Computed values

- alpha-Al₂O₃, pair made of the oxygen vacancy and substitutional nitrogen on the oxygen site, charge -1, C1 symmetry, local vibrational mode: the only one: DFT-r2SCAN (remark: its lab check passed, but had no case like this) harmonic wavenumber 933 cm-1, harmonic wavenumber (¹⁵N in place of ¹⁴N at the defect's N) 910 cm-1
- the reaction N2H4* + CH3O* → CH3OH* + NH2NH* on N-terminated ε-TaN(10-11): harmonic transition-state theory on optB88-vdW//rev-vdW-DF2 (remark: the same calculation in rev-vdW-DF2 missed its lab check on barriers) log10 of the forward rate constant in s⁻¹ (200 °C, per site at unit coverages) 2.3, log10 of the forward rate constant in s⁻¹ (300 °C, per site at unit coverages) 4.2, log10 of the forward rate constant in s⁻¹ (400 °C, per site at unit coverages) 5.5, log10 of the backward rate constant in s⁻¹ (300 °C, per site at unit coverages) 6.6
- HfZrO4 in Pc, Sr on Hf's site next to interstitial H, polar orthorhombic phase, Hf and Zr in alternate (001) planes, charge -3, C1 symmetry, local vibrational mode: the 3rd highest of 3: DFT-r2SCAN isotope shift of the harmonic wavenumber (D in place of the defect's H) -292.0 cm-1, harmonic H/D wavenumber ratio (D in place of the defect's H) 1.350
- Si-O scission by HO₂⁻(aq) (no O-O scission in the anion, SiO₂ modeled as the cluster Si(OSiH₃)(OH)₂-OSiH₃), microsolvated by 3 extra waters, 1 mol/L etchant, associative route: ωB97M-V/SMD//B3LYP-D4 (remark: this method missed its lab check) Gibbs energy of the reactant complex relative to the separated reactants (25 °C) -16.6 kJ/mol, Gibbs energy of the first transition state relative to the separated reactants (Si-O forms, 25 °C) 28.1 kJ/mol, Gibbs energy of the intermediate relative to the separated reactants (adduct, 25 °C) -0.8 kJ/mol, Gibbs energy of the second transition state relative to the separated reactants (Si-O breaks, 25 °C) 49.3 kJ/mol, Gibbs energy of the product complex relative to the separated reactants (25 °C) 10.1 kJ/mol